Simulation summary

crystal, symmetry, case, theory, remark, result
"Pca2₁ Hf₀.₅Zr₀.₅O₂ with 6.25% Y on cation sites, compensated by vacancies on 1.56% of O sites", -, "single-domain (111) epitaxial film at +2% in-plane biaxial strain, single Hf₁₅Zr₁₅Y₂O₆₃ SQS, 1 ∥ long axis, 3 ∥ polarization defined relative to the fluorite phase", DFT (r2SCAN), not checked against measurements, second-order elastic constant C44 76 GPa; second-order elastic constant C55 49 GPa; second-order elastic constant C66 93 GPa
gaseous SnMe3Br, -, name: bromotrimethyltin, ωB97M-V//ωB97X-D3(BJ), -, "E(cation, optimized) − E(cation, neutral geometry) -0.61 eV"
rhombohedral LiNbO₃, "R3c, #161", "Ta_Li, using elemental reference phases for the atomic chemical potentials", hybrid DFT (HSE06), a hybrid suits this metal reservoir poorly; not checked against measurements, formation energy ΔEf with the Fermi level at the center of the bandgap -4.31 eV; equilibrium charge state for a mid-gap Fermi level 4 e; charge-state +4 formation energy (EF at the VB maximum) -14.77 eV; charge-state +3 formation energy (EF at the VB maximum) -10.64 eV; charge-state +2 formation energy (EF at the VB maximum) -6.09 eV
single Na atom on unsupported 1H-phase WSe₂ monolayer with one W atom removed, -, "as adsorbed, incident from above, supercell with 80 atoms in the sheet", r2SCAN+rVV10, -, "ε_HOMO relative to E_vac on the atom's side -4.42 eV; bottom empty electronic level, measured from the vacuum level on the side where the atom sits -4.06 eV"
reaction Mo((CH3)3CN)2(N(CH3)2)2* → Mo((CH3)3CN)2(CH3NCH2)(N(CH3)2)* + H* on Mo(110) precovered with 9.1 O per nm², -, periodic surface cell of 1.75 square nanometres, harmonic transition-state theory on r2SCAN+rVV10//rev-vdW-DF2, "the same calculation in rev-vdW-DF2 missed its lab check on clean surfaces' barriers; the layer rearranges into a higher form than its reference, and a lower one may exist; the barrier may be too high, as the path starts above the reactants' lowest state; may be too fast, as any rise to the separated fragments isn't counted", log10 of the forward rate constant in s⁻¹ at 200 °C 7.7; log10 of the forward rate constant in s⁻¹ at 300 °C 8.6; log10 of the forward rate constant in s⁻¹ at 400 °C 9.3
"loss of one H atom from adsorbed Ru(CH₃) to the Ru(0001) surface, leaving Ru(CH₂)* and H*", -, -, harmonic transition-state theory on r2SCAN+rVV10//rev-vdW-DF2, the same calculation in rev-vdW-DF2 missed its lab check on barriers, "log10 of the forward rate constant in s⁻¹ at 200 °C 7.5; log10 of the forward rate constant in s⁻¹ at 300 °C 8.2; log10 of the forward rate constant in s⁻¹ at 400 °C 8.7; log10 of the reverse rate constant in s⁻¹ at 300 °C, per site at unit coverages 7.5"
borophosphosilicate glass with three B and two P to 14 Si (modelled as Si28B6P4O75), -, "reaction B-O + H2O → B-OH + H-O of one molecule with one B-O bond, at one 1.36 Å bond picked for a low transition state, with the attacked B bonded to 3 O, and the leaving O to 1 B and 1 Si at an angle of 160° to the bond, with the molecule beside it, before it reacts", r2SCAN+rVV10, the glass is a bond-switching model, d(B–O) between the attacked and leaving atoms 1.43 Å; B–O distance (attacked atom to the molecule's O) 1.59 Å; interatomic distance between the reacting molecule's O and the migrating H 0.97 Å; r(leaving O···transferred H) 2.20 Å
monoclinic (P21/c) Hf0.5Zr0.5O2 with Be on 3.12% of the cation sites and compensating vacancies on 1.56% of the O sites, -, "clamped to the polar phase's (111) plane at -2% biaxial strain, in its own lowest orientation, one quasi-random Zr16Hf15BeO63 cell", DFT (PBEsol), not checked against measurements; the monoclinic phase is strongly distorted, "direction-averaged clamped-strain static permittivity 22.6; static relative permittivity perpendicular to the film, strain fixed, long axis ~55° and twofold axis ~55° from the normal, normal in its acute angle 22.8; tr(ε∞)/3 5.07; smallest principal static relative permittivity, strain-clamped 17.1; intermediate principal component of the static permittivity tensor (clamped) 22.2; largest principal static dielectric constant at fixed strain 28.6"
MgO, Fm-3m, "Rh on Mg's site, charge +1", DFT (r2SCAN), -, Rh self-force constant (same in all directions) 32.1 eV/Å²
tetragonal P4mm PbTiO₃(001) ferroelectric capacitor with Pt(001) electrodes under short-circuit boundary conditions, -, "17 cation planes thick, ending in TiO2, fcc Pt strained to fit the film, abrupt single-domain model, with Hf in place of all the outermost cations at its top interface, at the bottom electrode", TASK on r2SCAN+rVV10 geometries, the same calculation in r2SCAN+rVV10 missed its lab check; includes any change in the interface's bonding, electron barrier with polarization pointing away from the electrode minus that with it pointing toward the electrode 0.67 eV
N2 O1 Si2, "Cmc2₁, #36", Ruᵢ, DD-RSH-CAM, a lower state may be missing; less sure for a partly filled d or f shell; the host's gap may be too wide; this method missed its lab check, E(2+/+) - E_VBM 2.59 eV; E_CBM - E(2+/+) 5.51 eV; E(-/2-) - E_VBM 5.79 eV; E_CBM - E(-/2-) 2.32 eV
an O vacancy with added N near the interface of amorphous Al2O3 on amorphous InGaZnO4, -, 0.4 Å into the amorphous Al2O3 from interface 2, HISS, one site in one model; a metastable level in HSE06; includes a wider rearrangement of the stack; the same calculation in HSE06 missed its lab check, "trap energy ET − EV for the +3/+2 transition, with respect to the a-InGaZnO₄ valence band 1.94 eV; trap energy ET − EV for the +2/+1 transition, with respect to the a-InGaZnO₄ valence band 2.91 eV; trap energy ET − EV for the +1/0 transition, with respect to the a-InGaZnO₄ valence band 2.54 eV"
"Ir/WC(0001) (W-terminated, clean), single adatom", -, -, r2SCAN+rVV10, -, "shortest distance to an W atom at the transition state of the lowest-barrier hop 2.41 Å; adatom z coordinate at the saddle point of the easiest hop, with the clean surface's topmost atom at z = 0 1.88 Å; Bader charge in the transition state (TS) of the easiest hop -0.91 e; absolute Hirshfeld spin moment of the adatom at the saddle point of the easiest hop 0.49 Bohr magnetons"
a-InGaZnO₄ at a low density of 5.24 g/cm³, -, "In atom (with a share of the trapped electrons; neighbours O at 2.03, 2.14, 2.29 and 2.37 Å; nearest metal In at 2.76 Å; 2.09 Å from the defect) at an O vacancy (charge 0; the missing O was bonded to 2 In and 2 Zn; nearest metals In at 2.1 Å, In at 2.1 Å, Zn at 2.5 Å, Zn at 2.6 Å and Ga at 3.7 Å)", DFT (r2SCAN), not checked against measurements; a learned potential made the glass; includes a lasting rearrangement of the glass; with the core hole its sign may differ, "In 1s BE shift (initial state only) vs. mean In BE of the defect-free film 0.70 eV; ΔEB(In 1s, initial state) with respect to the same site in the defect-free cell -0.41 eV"
adsorbed CH₃CH(CH₃)CH₃ on Al-terminated Al₃Ta(110), -, -, optB88-vdW//rev-vdW-DF2, the same calculation in rev-vdW-DF2 missed its lab check on binding energies, free energy of adsorption with harmonic vibrational contributions at 200 °C and 10 Pa 0.66 eV; free energy of adsorption with harmonic vibrational contributions at 300 °C and 10 Pa 0.88 eV; free energy of adsorption with harmonic vibrational contributions at 400 °C and 10 Pa 1.09 eV
the gas-phase dissociation BHBr2 → BHBr + Br, -, -, r2SCAN-D4//ωB97X-D3(BJ), not checked against measurements, BDE(0 K) 4.32 eV
the reaction CO2* → CO* + O* on Si-terminated tetragonal MoSi2(112) precovered with 12.1 O per nm², -, 1.24 nm² cell, harmonic transition-state theory on optB88-vdW//rev-vdW-DF2, "the same calculation in rev-vdW-DF2 missed its lab check on clean surfaces' barriers; the layer has a lower arrangement that the search missed; the barrier may be too high, as the path starts above the reactants' lowest state; the surface itself rearranges; the layer rearranges into a higher form than its reference, and a lower one may exist; may include a further rebuilding of the surface", "log10 of the reactive sticking probability at 300 °C, assuming no blocking by the layer -5.8"
niobium nitride (Nb₅N₆), "P6₃/mcm, #193", -, r2SCAN+rVV10//rev-vdW-DF2, not checked against measurements, "Gibbs energy of formation, harmonic approximation, 200 °C, N₂ pressure 1 bar, from solid Nb -1.096 eV atom⁻¹; Gibbs energy of formation, harmonic approximation, 300 °C, N₂ pressure 1 bar, from solid Nb -1.042 eV atom⁻¹; Gibbs energy of formation, harmonic approximation, 400 °C, N₂ pressure 1 bar, from solid Nb -0.989 eV atom⁻¹"
methylated a-SiO₂ (SiOCH model) with 2.8 Si-CH₃ and 1.4 OH per nm², -, "1,3-diisopropylimidazol-2-ylidene adsorbed, 10 Pa gas pressure, 1.45 nm² cell", transition-state theory on HSE06-D3(BJ)//r2SCAN+rVV10, not checked against measurements; one patch of a glass that a learned potential made; the slab may have a lower form, "log10(equilibrium coverage) of the molecularly adsorbed species at 250 °C, as a fraction of sites and with reactions neglected -6.0"
a-Al₂O₃ slab with 7.2 surface OH per nm², -, "reaction [C5H7O2]* + Mo(PhEt)2 → [C5H7O2]Mo(PhEt)* + PhEt (Mo(PhEt)2 = bis(ethylbenzene)molybdenum) at a full inhibitor layer of acetylacetone (enol) (bound by Hacac + OH* → C5H7O2* + H2O; 3.6 per nm²), less one molecule per cell,, 10 Pa gas pressure, 1.11 nm² cell", transition-state theory on HSE06-D3(BJ)//r2SCAN+rVV10, not checked against measurements; one patch of a glass that a learned potential made; the slab has a lower form; with estimated vibrations, kB T² d ln k_des/dT for the gaseous product at 250 °C 0.59 eV; log10 k in s⁻¹ for the product desorption step at 250 °C 11.0
one antimony atom incorporated in MnP-type RhSi at the silicon lattice site 2.6 Å below the (011) surface terminated by silicon, -, lattice parameters b < a < c, RPBE on rescaled rev-vdW-DF2 geometries, the same calculation in rev-vdW-DF2 missed its lab check on pure metals, "substitutional incorporation energy (Sb source: gaseous SbH₃ minus 3/2 H₂, Si sink: crystalline Si) 0.33 eV; energy of segregation from the corresponding site 4.2 Å deep to this site (negative if favorable) -0.06 eV"
Sc3MgRu2, P4/mmm, "averaged over orientations, single crystal with fully diffuse surfaces", PBEsol + a Boltzmann size-effect model, not checked against measurements; its bulk resistivity comes from a calculation that missed its lab check, thin-film resistivity at 295 K and 5 nm thickness 25.1 uOhm cm; thin-film resistivity at 295 K and 10 nm thickness 18.8 uOhm cm; thin-film resistivity at 295 K and 20 nm thickness 15.4 uOhm cm; thin-film resistivity at 295 K and 50 nm thickness 13.5 uOhm cm
gas-phase ion-pair formation e⁻ + c-C2H4O → C2H3O⁺ (SMILES [CH]1CO1) + H⁻ + e⁻, -, parent molecule: ethylene oxide, r2SCAN-D4//ωB97X-D3(BJ), not checked against measurements, "Eth (thermochemical, 0 K) 11.26 eV"
Si-Si bond-breaking attack of OH⁻(aq) on the Si(SiH₃)F₂-SiH₃ cluster model of silicon, -, "3 extra explicit H2O, [etchant] = 1 M, associative alternative to the lowest pathway found", ωB97M-V/C-PCM//B3LYP-D4, this method missed its lab check, "overall free-energy barrier ΔG‡ (25 °C, largest climb from the reactants or any earlier minimum) 41.7 kJ mol⁻¹"
zinc-blende-type Al₀.₆₇Sc₀.₃₃N alloyed with In at a cation fraction of 8.33%, -, "zero stress, one Al₂₈Sc₁₆In₄N₄₈ special quasirandom structure (SQS)", r2SCAN+rVV10, -, effective number of nearest neighbors of N 3.8; mean interatomic distance from N to its bonded neighbors 1.967 Å
CdSnO3, Pnma, -, r2SCAN+rVV10 with PBEsol's Born charges and ε∞, -, static dielectric constant (at 0 K) 25
"In-Ga-Zn oxide (amorphous, 5:1:3 metal atomic ratio)", -, "In atom (with a share of the trapped electrons; neighbours O at 2.10, 2.11, 2.28 and 2.30 Å; nearest metal In at 2.80 Å; 2.7 Å from the defect) at interstitial H (charge -1; as a hydroxyl; nearest metals Ga at 2.4 Å, Ga at 2.6 Å, Zn at 2.6 Å, In at 2.7 Å and In at 2.8 Å)", LAK ΔSCF on r2SCAN geometries, "not checked against measurements; a learned potential made the glass; it may ionize in a larger cell; metals trap two of the electrons, and in HSE06 such forms are almost never as stable as charge +1; includes a lasting rearrangement of the glass; without the cell's charged background, about 0.2 eV higher per unit of positive charge", XPS chemical shift ΔEb of the In 3d level relative to its mean in the defect-free film -0.49 eV
Si(001) surface with a 2×1 surface unit cell and H termination, -, "reaction Si2H6(g) + H* → Si2H5* + H2(g) (exchange with a surface group; the molecule's Si atom gives one of its own H atoms to the leaving group, and takes the surface's) at a surface Si atom, 2.36 nm² simulation cell", rev-vdW-DF2//r2SCAN+rVV10, not checked against measurements, Ea from the adsorbed state 2.08 eV; ETS − E(separated reactants) 1.73 eV; reverse barrier from the adsorbed products 2.14 eV; overall energy barrier including desorption (largest rise from any state to a later one) 2.08 eV
F-43m SiGe host with antimony incorporated at 3.7% of the germanium lattice positions (8.7×10²⁰ cm⁻³), -, "ordered alloy phase, periodic dopants in the neutral charge state, undoped r2SCAN lattice vectors, spin-orbit effects omitted", TASK on r2SCAN geometries, not checked against measurements, Fermi level position above the CBM 0.264 eV
reaction NH₃* + O* → NH₂* + OH* on the Ni/Si-terminated NiSi(111) surface, -, -, RPBE//rev-vdW-DF2, -, transition-state energy relative to the separately adsorbed reactants 0.63 eV
Si₄O₅N₂/Si(001), -, Si atom (bonded to 2 O at 1.60 Å and 2 N at 1.71 to 1.73 Å; 1.7 Å into the amorphous Si4O5N2 from the interface) in a stack, HSE06 ΔSCF, atoms' shifts narrowly missed their lab check; one small model of the interface; the frozen core made Si's shifts 12% too large in test molecules; includes this model's interface dipole, silicon 2p binding energy minus its average over the interior of the Si layer 2.72 eV
intermetallic Ni₂Al₃, "P3̄m1, #164", "site-exchange disorder, chemical long-range order 0.90 on a scale from 0 for random to 1 for ordered, stationary atoms, mean over directions", LDA + Kubo-Greenwood on PBEsol geometries, not checked against measurements, residual resistivity ρ0 38.5 uOhm cm